Formula & System & Functional & Remark & Ruthenium 3d5/2 electron binding energy below the Fermi level after calibration against a single experimental peak [eV] & Binding energy offset of the ruthenium 3d5/2 photoemission peak from the substrate's own peak [eV] \\
\hline
Ru(0001) surface with a 1/4 ML p(2×2) oxygen adlayer in hcp hollow sites & surface Ru atom (bonded to H, O and 9 Ru, and to C of the adsorbate; 1.0 Å below the adsorbate-free surface's top heavy atom) beside the adsorbed product of the step Pt(MeCp)Me3 → C9H15Pt* + H* (Pt(MeCp)Me3 dissociates at a C-H bond of the ring's methyl), coverage 0.99 per nm² & PBEsol ΔSCF on r²SCAN+rVV10 geometries & its lab check passed, but had no case like this; the product may have lower forms & 280.09 & 0.10 \\